Calculated properties

When an O atom (in C9H17HfN2O3; bonded to O and C; accepting an H bond from O) of the adsorbed product of the step O-Hf(C5H5)(NMe2)2* + O3 → O-Hf(NMe2)2(C5H5O3)* (earlier: HfCp(NMe2)3 binds at O-H and loses NMe2 as HNMe2) on silanol-terminated SiO2 (α-cristobalite, (101) face) with 4.9 single ≡Si–OH sites per nm² (coverage 0.61 per nm²) is calculated with r2SCAN ΔSCF on r2SCAN+rVV10 geometries (remark: not checked against measurements; the product may have lower forms), the O 1s BE shift due to initial-state effects (reference: O attached to one O in an isolated O3 molecule) is -0.72 eV.
We ran r2SCAN ΔSCF on r2SCAN+rVV10 geometries on an O atom (bonded to N) of intact adsorbed N2O on am-HfO2 with a surface OH concentration of 6.7 per nm² (coverage 0.84 per nm²) (remark: its lab check passed, but had no case like this; one small patch, and a learned potential made the glass) and found that its O 1s XPS shift due to initial-state effects, measured from the substrate's own peak is 4.29 eV.
When an O atom (bonded to 3 Al at 1.85 to 1.90 Å; 2.4 Å from the defect's centre; 1.3 Å into the amorphous Al2O3 from the interface at the N face (000-1) of Al0.25Ga0.75N) at an O vacancy (charge +1; spin moment 1 μB; 3.2 Å into the amorphous Al2O3 from the interface at the N face (000-1) of Al0.25Ga0.75N) in a stack of (0001) Al0.25Ga0.75N capped with Al2O3 is calculated with PBEsol ΔSCF on HSE06 geometries (remark: atoms' shifts narrowly missed their lab check; one small model of the interface; the glass has partly ordered), the initial-state contribution to the O 1s core-level shift relative to the same atom without the defect is 0.64 eV and the O 1s ΔBE, final-state part (with defect minus without, same atom) is -0.14 eV.
We ran r2SCAN ΔSCF on r2SCAN+rVV10 geometries on an O atom (bonded to Ru, and to Zr of the surface; one of 2 alike) of intact adsorbed RuO4 on (-111)-oriented monoclinic ZrO2 after surface hydroxylation (4.5 × 10¹⁴ OH/cm² in bridging sites) (coverage 0.75 per nm²) (remark: its lab check passed, but had no case like this; a bond of the surface opens) and found that its O 1s XPS shift due to initial-state effects, measured from the substrate's own peak is 1.48 eV.
We ran r2SCAN ΔSCF on r2SCAN+rVV10 geometries on an O atom (bonded to O of the surface; accepting 2 H bonds from O) of adsorbed atomic O on hydroxylated MgO(111) surface with 13.1 bridging OH groups per nm² (coverage 1.09 per nm²) (remark: not checked against measurements; at best metastable, as a reacted form is lower) and found that its O 1s XPS shift due to initial-state effects, relative to O with 2 bonded H neighbors in H2O vapor is -2.83 eV.
We ran r2SCAN ΔSCF on r2SCAN+rVV10 geometries on an O atom (bonded to O, In and Zn of the surface) of adsorbed atomic O on bare amorphous InGaZnO4 (coverage 0.86 per nm²) (remark: not checked against measurements; one small patch, and a learned potential made the glass; a bond of the surface opens) and found that its O 1s XPS shift due to initial-state effects, relative to O with 2 bonded H neighbors in H2O vapor is 2.42 eV.
We ran r2SCAN ΔSCF on r2SCAN+rVV10 geometries on an O atom (in CHOS; bonded to C) of reacted COS (turned into CHOS (with H from the slab, on Ru)) on H/Ru(0001) (1 ML, fcc hollow) (coverage 0.99 per nm²) (remark: not checked against measurements; other products may be lower) and found that its initial-state term of ΔE_B(O 1s) relative to O attached to C in COS gas, after adding the work function Φ of the adsorbate-free surface is -0.66 eV.
When an O atom (in ClMoO2; bonded to Mo; one of 2 alike) of the adsorbed product of the step Si-H* + MoO2Cl2 → Si-MoO2Cl* + HCl on H/Si0.5Ge0.5(100)-(2×1) with two H per dimer, one on each atom (coverage 0.82 per nm²) is calculated with r2SCAN ΔSCF on r2SCAN+rVV10 geometries (remark: not checked against measurements; one random arrangement of the alloy; the product may have lower forms), the O 1s binding-energy shift excluding final-state relaxation, relative to O bound to Mo in gaseous MoO2Cl2 is -0.87 eV.
We ran PBEsol ΔSCF on HSE06 geometries on an O atom (bonded to 2 Si at 1.60 to 1.65 Å with an angle of 151°; 3.9 Å from the defect's centre; 0.9 Å into the amorphous SiO2 from the interface) at a Si dangling bond (backed by three Si, a centre of the Pb family) (charge 0; spin moment 1 μB; 0.8 Å into the Si from the interface) in a stack of Si(111)–SiO2 interface (remark: atoms' shifts narrowly missed their lab check; one small model of the interface) and found that its initial-state contribution to the O 1s core-level shift relative to the same atom without the defect is -0.01 eV and its O 1s ΔBE, final-state part (with defect minus without, same atom) is -0.01 eV.
When Au on Al's site in α-Al2O3 [R-3c] (charge +2, atom: O with 3 Al at 1.88 to 2.01 Å and 1 Au at 1.98 Å, 2.0 Å from the defect) is calculated with r2SCAN ΔSCF (remark: such values missed their lab check), the O 1s BE shift due to initial-state effects, relative to the perfect lattice is 2.30 eV.
When a surface O atom (bonded to Mo of the adsorbate; 3.0 Å above the adsorbate-free surface's top heavy atom) beside reacted MoF6 (split into F5MoO (with O from the slab, on Ti) and F (on Ti)) on hydroxylated anatase TiO2(001), with 4.7 terminal OH per nm² (coverage 0.78 per nm²) is calculated with r2SCAN ΔSCF on r2SCAN+rVV10 geometries (remark: its lab check passed, but had no case like this; the real surface's full reconstruction is left out; other products may be lower), the O 1s XPS shift due to initial-state effects, measured from the substrate's own peak is 1.96 eV.
We ran r2SCAN ΔSCF on r2SCAN+rVV10 geometries on an O atom (in C2H5O3Zn; bonded to 2 O) of the adsorbed product of the step O-ZnEt* + O3 → O-Zn(CH2CH2-OOOH)* (earlier: ZnEt2 binds at O-H and loses Et as C2H6) on hydroxylated wurtzite ZnO(0001), with 5.6 bridging OH per nm² (coverage 0.92 per nm²) (remark: its lab check passed, but had no case like this; the slab has an unscreened polarization field; the slab's own field lowers the top's lines by roughly 0.2 eV against the substrate's; the product may have lower forms) and found that its O 1s XPS shift due to initial-state effects, measured from the substrate's own peak is 4.20 eV.